First-principles data

Experimentally, GeSe2 (amorphous) has an optical gap of 2.2 eV (optical absorption). According to HSE06@PBE, cristobalite-like GeSe2 (I-42d) has a theoretical VBM–CBM gap of 2.17 eV.
According to SevenNet-0 (machine-learned potential), Mg2TiGeO6 (R3) has a bulk modulus B of 161 GPa.
According to HSE06@PBE, a (110) film of InSb (about 9 Å thick, with P for the outermost Sb) has a theoretical lowest direct bandgap of 0.805 eV.
At the r²SCAN+rVV10 level, a Va_Se^{0} center (2-fold site) in antimonselite (Sb2Se3) (Sb-rich case, periodic cell with 40 atoms) (remark: doubtful: it includes the strain energy of another functional's geometry) shows an E_form of 1.33 eV.
According to DFT (LDA), the (010) facet of ZrHfSi2 (Pmc21) (15.7 Å thick film) (remark: doubtful: it includes the strain energy of another functional's geometry) has a surface formation energy of 2.65 J m⁻².
According to PET-MAD-S 1.6 (machine-learned potential), the (110) facet of B2 CuPd (Pm-3m) (10.5 Å thick film) has a surface formation energy of 1.65 J m⁻².
At the DFT-PBEsol level, a F_O center (next to 2 Al and 2 Mg) in Al2MgO4 (Imma) (6.25% F substitution) shows a cell length a of 5.740 angstrom, a length of lattice vector b of 5.737 angstrom, a lattice parameter c of 8.174 angstrom, an average distance from the dopant site to its 4 nearest neighbors of 2.116 angstrom and a change in average atomic volume of 2.956 %.
According to rev-vdW-DF2, a S_W^{0} center in WNbS4 (Pmma) (24 atoms per supercell, pure elements as reference) (remark: doubtful: it includes the strain energy of another functional's geometry) has an E_form of 4.47 eV.